Computed values

compound  symmetry  functional  remark  m_e* [m₀]
Ba₃SnTi₂O₉  P3̄m1  vdW-DF3-opt2  -  1.39
MgPb₂Br₅Cl  Cm  DFT (PBEsol)  -  0.50
CaSc2TiO6  R-3  BLYP  doubtful  3.76
Cs2VMnF6  Fm-3m  HLE16  doubtful  3.09
CsRb₂SbF₆  R3  r2SCAN meta-GGA  -  2.21
SrP₂O₆  P3̄1m  SCAN+rVV10  -  0.54
Na₃Br₂Cl  Cmcm  r2SCAN meta-GGA  -  0.35
Ba2AuP  R3m  TASK  -  0.55
Sc₂TeSeH₂  P6̄m2  r2SCAN meta-GGA  -  0.30
Ba₂SiGeO₆  P2₁  HSE06 hybrid DFT  -  0.43
Be₃Hg₂Se₃Te₂  Cm  DFT (PBEsol)  -  0.12
Ca₄TaSbN₆  C2  DFT (PBEsol)  doubtful  0.49
Li4AgCl5  R3m  r2SCAN meta-GGA  -  0.81
MgPdF6  Fm-3m  r2SCAN meta-GGA  -  1.18
Zn₂AsBr  I4̄2d  optPBE-vdW  -  0.10
KIF6  R-3  r2SCAN meta-GGA  -  2.60
AgBSe2  I-42d  r2SCAN meta-GGA  -  0.22
Rb2Na2TiSe4  C222  r2SCAN meta-GGA  doubtful  2.15
K2GaF5  P4/mmm  optB88-vdW  -  0.61
ScPdP  F4̄3m  DFT-LDA  -  0.63
CaP₄  P2₁/c  DFT (PBEsol)  doubtful: the gap is so narrow that the bands may be inverted  0.72
MgBeGe2P4  I-4  DFT-LDA  -  0.24
Cs₂Al₂P₂S  C2/m  r2SCAN meta-GGA  -  0.40
Nb₃ReS₈  R3m  HSE06+D3(BJ)  -  0.16
BaIn2O4  I41/amd  r2SCAN meta-GGA  -  0.31
LaSc₂In₂N₅  Imm2  r2SCAN meta-GGA  -  0.78
Ta₂SbAsO₁₀  P4̄  DFT (PBEsol)  -  0.55
CaGa₂O₄  P2₁/m  r2SCAN meta-GGA  -  0.35
InGa₂AlAsSb₃  Cm  DFT (PBEsol)  doubtful: the gap is so narrow that the bands may be inverted  0.02
NaAg₃Cl₃Br  P4/mmm  r2SCAN-L  -  0.29
Al₄NP₂As  P4̄m2  LAK  -  0.27
SrZn2P2  P-3m1  PBEsol+D3(BJ)  -  0.32